amorphous InGaZnO4 of low density (5.24 g/cm³), In atom (neighbours O at 2.06, 2.12, 2.13, 2.24, 2.27 and 2.60 Å; nearest metal Ga at 3.11 Å; 4.0 Å from the defect) at an O vacancy holding one H (charge 0; as H on metal; the missing O was bonded to 2 Ga and 1 Zn; nearest metals Ga at 1.8 Å, Ga at 2.0 Å, Zn at 2.3 Å, In at 3.4 Å and In at 3.9 Å) by LAK on r2SCAN geometries (remark: not checked against measurements; a learned potential made the glass; it may ionize in a larger cell; the isotropic part lacks core polarization; this form is never the stable one in HSE06) => isotropic ¹¹⁵In hyperfine coupling 59.4 MHz, principal ¹¹⁵In hyperfine value (smallest in size) 58.5 MHz, principal ¹¹⁵In hyperfine value (middle in size) 58.8 MHz, principal ¹¹⁵In hyperfine value (largest in size) 61.0 MHz
(101) face of alpha-cristobalite SiO2 carrying 4.9 hydroxyls per square nanometre as single silanols, C atom (in C6H16HfN2; bonded to 2 H, N and C; one of 2 alike) of the adsorbed product of the step O-Hf(NEtMe)3* + H → O-Hf(NEtMe)2* + HNEtMe (earlier: Hf(NEtMe)4 binds at O-H and loses NEtMe as HNEtMe), coverage = 0.61/nm2 by r2SCAN ΔSCF on r2SCAN+rVV10 geometries (remark: its lab check passed, but had no case like this; the product may have lower forms) => core-level C 1s binding energy (from the vacuum level of the adsorbate-free surface, calibrated to one measured line) 290.84 eV